Computed values

crystal	case	method	remark	result
bare W(110)	reaction MoCl5 → MoCl4* + Cl* at a full inhibitor layer of 1-hexyne (bound by BuCCH → C6H9* + ½ H2; 5.4 per nm²), 1.48 nm² cell	r²SCAN+rVV10	not checked against measurements	energy change of reaction from isolated reactants to adsorbed products -0.17 eV
Ge(001)-2×1:H with one Sn substituent at the partner site of the first atom's dimer	reaction H* + H* → H2(g) (recombinative desorption) at neighbouring atoms of two dimers in one row (Ge-H and Ge-H), lateral cell area of 2.56 nm²	HSE06-D3(BJ)//r²SCAN+rVV10	not checked against measurements	energy of reaction to the separated products 1.61 eV; reaction energy to the adsorbed products, before desorption 1.50 eV; product desorption energy 0.10 eV
amorphous SiO2 with 4.1 OH per nm²	reaction C4H10O3P* + H* → BuPO3H2 at a full inhibitor layer of butylphosphonic acid (bound by BuPO3H2 + OH* → PC4H10O3* + H2O; 3.4 per nm²), 1.45 nm² cell	ωB97M-V//r²SCAN+rVV10	r2SCAN+rVV10 missed its lab check on layers' densities and losses; one patch of a glass that a learned potential made; other bonds change too; the slab has a lower form	reaction energy before product desorption 0.95 eV; reaction energy including product desorption 3.72 eV; by-product desorption energy 2.77 eV
clean Ru(0001) surface	reaction C3H7O* → C3H6O + H* at a full inhibitor layer of isopropanol (bound by iPrOH → C3H7O* + ½ H2; 3.8 per nm²), slab cell with a surface area of 1.57 nm²	r²SCAN+rVV10	this method missed its lab check on layers' densities and losses	reaction energy before product desorption 0.25 eV; reaction energy including product desorption 1.16 eV; by-product desorption energy 0.91 eV
H loss from adsorbed NH$_3$ to give NH$_2$* and H* on Rh(111) after preadsorption of 1.9 C5H5 per nm²	lateral cell area: 1.57 nm²	optB88-vdW//rev-vdW-DF2	not checked against measurements	energy change of the surface reaction, each species adsorbed on its own 0.14 eV
Si$_{0.5}$Ge$_{0.5}$ (001) 2x1, clean, fully strained to Si, in-plane strain −2.0%	reaction AsH3(g) → AsH2* + H* (dissociative adsorption; AsH2 goes to the Ge atom and H to the Si atom) at the two atoms of one dimer (bare Si and bare Ge), lateral cell area of 2.36 nm²	RPBE//r²SCAN+rVV10	not checked against measurements; one random arrangement of the alloy	energy of the product relative to the separated reactants -1.50 eV
WBr$_2$* + H* -> WBr* + HBr* step on the Si-terminated tetragonal WSi$_2$(112) slab	-	RPBE//rev-vdW-DF2	this method puts whole depositions too far uphill	energy change of the surface reaction, each species adsorbed on its own 1.43 eV
otherwise H-covered AlN(0001)	reaction NH2* + H* → NH3(g) (recombinative desorption) at two neighbouring top atoms (Al-NH2 and Al-H), H on three top atoms in four, 1.00 nm² cell	RPBE//r²SCAN+rVV10	not checked against measurements; the surface rearranged as it relaxed	ΔE$_{rxn}$ (to separated products) 3.31 eV
elementary step AlClF* → AlF* + Cl* at the Al/Co-terminated (110) surface of CoAl	-	r²SCAN+rVV10//rev-vdW-DF2	this method puts whole depositions too far uphill; the slab's lower magnetic state isn't used	energy change of the surface reaction, each species adsorbed on its own -0.35 eV
clean GaN(10-10)	reaction In (adatom) + Ga (top layer) → In (top layer) + Ga (adatom) (an adatom's exchange into the top layer), 1.32 nm² cell	rev-vdW-DF2//r²SCAN+rVV10	not checked against measurements	reaction energy 0.83 eV
reaction MoBr$_4$* + SiCl$_3$* → MoBr$_3$* + SiBrCl$_3$* on the Si-terminated Mo$_3$Si(110) surface	-	rev-vdW-DF2	this method puts whole depositions too far uphill; an adsorbed state has a lower form, perhaps behind a barrier	energy change of the surface reaction, each species adsorbed on its own 0.79 eV
amorphous HfO$_2$ surface bearing 6.7 OH groups per nm²	reaction C5H13O2Si* + H2 → C5H14O2Si + H* at a full inhibitor layer of trimethoxy(propyl)silane (bound by Si(nPr)(OMe)3 + H* → SiC5H13O2* + CH4O; 2.5 per nm²), slab cell with a surface area of 1.19 nm²	optB88-vdW//r²SCAN+rVV10	r2SCAN+rVV10 missed its lab check on layers' densities and losses; one patch of a glass that a learned potential made; the reference surface relaxed to a lower form	energy change of reaction from isolated reactants to adsorbed products 1.74 eV; overall energy change of reaction from isolated reactants to isolated products 2.44 eV; by-product desorption energy 0.70 eV
amorphous RuO$_2$ film on Ru(0001) bearing 3.8 OH/nm² (model of the native oxide on Ru)	reaction [C2H3O2]* + Ru(tmm)(CO)3 → [C2H3O2]Ru(tmm)(CO)2* + CO (Ru(tmm)(CO)3 = tricarbonyl(trimethylenemethane)ruthenium) at a full inhibitor layer of acetic acid (bound by AcOH + OH* → C2H3O2* + H2O; 3.8 per nm²), slab cell with a surface area of 1.57 nm²	rev-vdW-DF2//r²SCAN+rVV10	not checked against measurements; its electronic state is in doubt; one patch of a glass that a learned potential made	energy change of reaction from isolated reactants to adsorbed products -0.23 eV; overall energy change of reaction from isolated reactants to isolated products 0.95 eV
surface reaction CCCC_ads → CCC_ads + C$_{ads}$ over Mo(110)	-	r²SCAN+rVV10//rev-vdW-DF2	not checked against measurements	energy change of the surface reaction, each species adsorbed on its own -0.05 eV
NH$_2$/NH-terminated a-Si$_3$N$_4$ (4.3 NH$_2$ nm⁻², 4.3 NH nm⁻²)	etch step (*N)2SiF2 + HF(g) → (*N)SiF3 + *NH (HF breaking the Si-N back bond; once the site has reacted with 1 HF; the site also has a dative bond to *NH), at the Si that starts bonded to F at 1.64, F at 1.68, N at 1.86, N at 1.96 and N at 1.97 Å, whose 1.86 Å bond breaks, 1.16 nm² cell	HSE06-D3(BJ)//r²SCAN+rVV10	not checked against measurements; its edge-sharing tetrahedra may be unusually reactive; one patch of a glass that a learned potential made; one site of one small amorphous model; the surface is metastable, as it has a lower form	E(product) − E(separated reactants) -0.94 eV
NH_ads → H_ads + N_ads on RuAl(100), Al-terminated	-	rev-vdW-DF2	not checked against measurements	energy change of the surface reaction, each species adsorbed on its own 0.28 eV
*AlH(CH$_3$)$_2$Br → *AlH(CH$_3$)Br + *CH$_3$ on the Al-terminated (110) facet of Al$_3$Ta	-	optB88-vdW//rev-vdW-DF2	this method puts whole depositions too far uphill	energy change of the surface reaction, each species adsorbed on its own -0.26 eV
Si(111), with one H on each top Si atom	etch step (*Si)SiH2Cl → *SiH + SiHCl(g) (SiHCl leaving), 1.15 nm² cell	ωB97M-V//r²SCAN+rVV10	r2SCAN+rVV10 missed its lab check on desorption	net reaction energy after product desorption 2.28 eV
hydroxylated ($\bar{1}$11) surface of monoclinic ZrO$_2$, with 4.5 bridging OH groups per nm²	reaction [C5H7O2]* + MoO2Cl2 → Cl* + [C5H7O2]MoO2Cl* at a full inhibitor layer of acetylacetone (enol) (bound by Hacac + OH* → C5H7O2* + H2O; 3.0 per nm²), slab cell with a surface area of 1.33 nm²	r²SCAN+rVV10	not checked against measurements	energy change of reaction from isolated reactants to adsorbed products -0.52 eV
amorphous Ta$_2$O$_5$ surface bearing 4.7 OH groups per nm²	reaction O-[C4H12NSi]* + MoCl5 → O-MoCl4* + [C4H12NSi]Cl at a full inhibitor layer of bis(dimethylamino)dimethylsilane (bound by SiMe2(NMe2)2 + H* → SiC4H12N* + C2H7N; 3.1 per nm²), less one molecule per cell,, slab cell with a surface area of 1.27 nm²	optB88-vdW//r²SCAN+rVV10	not checked against measurements; one patch of a glass that a learned potential made; other bonds change too; the slab has a lower form	energy change of reaction from isolated reactants to adsorbed products -0.42 eV; overall energy change of reaction from isolated reactants to isolated products -0.57 eV
reaction Ti(CH3)* + H* → Ti* + CH4* on Si-terminated TiSi(210) (axes b < c < a)	-	optB88-vdW//rev-vdW-DF2	this method puts whole depositions too far uphill	energy change of the surface reaction, each species adsorbed on its own 0.26 eV
fluorinated wurtzite ZnO(10$\bar{1}$0) with 11.9 F/nm²	ligand transfer F* + GaCl3 → Cl* + GaFCl2, which hands Cl to a top Zn atom (originally bonded to 4 F and 1 O), A = 1.34 nm² per surface cell	RPBE//r²SCAN+rVV10	not checked against measurements; a surface atom is also pulled from its site; the surface is metastable, as it has a lower form	reaction energy from the separated reactants to the adsorbed products, before desorption 0.23 eV
elementary step cyclo[CH$_2$CH$_2$CH$_2$CH$_2$CH$_2$]* → cyclo[CH$_2$CH$_2$CH$_2$CH$_2$CH]* + H* on the Hf/N-terminated HfN(100) surface	-	rev-vdW-DF2	not checked against measurements; the program warned about an electronic state	energy change of the surface reaction, each species adsorbed on its own -0.20 eV
bare TiN(100)	reaction RuO4 → RuO3* + O* at a full inhibitor layer of ethanethiol (bound by EtSH → C2H5S* + ½ H2; 5.0 per nm²), 1.78 nm² cell	rev-vdW-DF2//r²SCAN+rVV10	not checked against measurements; other bonds change too; the inhibitors move aside, over an unknown barrier	energy change of reaction from isolated reactants to adsorbed products -4.06 eV
the reaction CNC(CH2)NC* → CH2CNC* + CN* on Co/Si-terminated CoSi(100)	-	RPBE//rev-vdW-DF2	not checked against measurements	energy change of the surface reaction, each species adsorbed on its own 0.25 eV
the reaction Mo(PF3)2* → Mo(PF3)* + PF3* on Si-terminated hexagonal MoSi2(10-11)	-	r²SCAN+rVV10//rev-vdW-DF2	this method puts whole depositions too far uphill	energy change of the surface reaction, each species adsorbed on its own 0.47 eV
reaction TiBr* + H* → Ti* + HBr* on Si-terminated C49-TiSi2(021) (axes a < c < b)	-	optB88-vdW//rev-vdW-DF2	this method puts whole depositions too far uphill	energy change of the surface reaction, each species adsorbed on its own 2.41 eV
CHNH$_2$* -> CHNH* + H* on IrSi(011) with Si termination, in the b < a < c setting	-	RPBE//rev-vdW-DF2	not checked against measurements	energy change of the surface reaction, each species adsorbed on its own -0.34 eV
elementary step CH$_3$CH$_2$CH$_2$C* → CH$_3$CH$_2$CHC* + H* at the Al/Sc-terminated (111) surface of Al$_3$Sc	-	optB88-vdW//rev-vdW-DF2	not checked against measurements	energy change of the surface reaction, each species adsorbed on its own -0.28 eV
the reaction CH3CHCH2N(CH3)CH3* → CH3CHCHN(CH3)CH3* + H* on Ni/Si-terminated NiSi(111)	-	rev-vdW-DF2	not checked against measurements	energy change of the surface reaction, each species adsorbed on its own -0.13 eV
SiO(a) → O(a) + Si(a) on the NbSi$_2$(10$\bar{1}$2) surface terminated by Si	-	r²SCAN+rVV10//rev-vdW-DF2	not checked against measurements; the surface itself rearranges	energy change of the surface reaction, each species adsorbed on its own -0.44 eV
TaCl$_2$* + H* → TaCl* + HCl* on Si-terminated TaSi$_2$(10$\bar{1}$2)	-	r²SCAN+rVV10//rev-vdW-DF2	this method puts whole depositions too far uphill	energy change of the surface reaction, each species adsorbed on its own 1.46 eV